* B at the Σ3 (112) symmetric tilt boundary with a [1-10] tilt axis in fcc copper, interstitial segregant, 1.6 atoms/nm² of boundary: r²SCAN closest B-Cu approach 2.03 Å, Bader charge of the B solute -0.32 e, dilation normal to the GB plane relative to the clean GB 0.16 Å